Simulation summary

Ta3MoFe2 [P4/mmm] was studied in r²SCAN, where its DOS at EF with SOC equals 0.65 per eV per atom.
Within r²SCAN, Ta2CuP [P21/m] is found to have a DOS at EF with SOC of 0.22 per eV per atom and a SOC-corrected cohesive energy of 6.11 eV atom⁻¹.
Within r²SCAN, BaCaPt2 [P-6m2] is found to have a DOS at EF with SOC of 0.31 per eV per atom.
Within r²SCAN, La4AuO7 [C2/m] is found to have a DOS at EF with SOC of 0.04 per eV per atom.
Within r²SCAN, BaIrGe3 [I4mm] is found to have a DOS at EF with SOC of 0.36 per eV per atom.
Ca3MgAu2 [Immm] was studied in r²SCAN, where its DOS at EF with SOC equals 0.58 per eV per atom.
Y2Pt5Zn5 [Pmmm] was studied in r²SCAN, where its DOS at EF with SOC equals 0.39 per eV per atom and its SOC-corrected cohesive energy equals 4.25 eV atom⁻¹.
Within r²SCAN, Rb2CdPuO6 [Fm-3m] is found to have a DOS at EF with SOC of 0.35 per eV per atom.
TaNb2In [P4/mmm] was studied in r²SCAN, where its DOS at EF with SOC equals 0.53 per eV per atom.
Within r²SCAN, Ba2Au6GeSi [C2/m] is found to have a DOS at EF with SOC of 0.36 per eV per atom.
CsEuHgTe3 [Cmcm] was studied in r²SCAN+rVV10, where its DOS at EF with SOC equals 0.65 per eV per atom.
Ag2GaSnSe4 [I-4] was studied in r²SCAN+rVV10, where its DOS at EF with SOC equals 0.51 per eV per atom.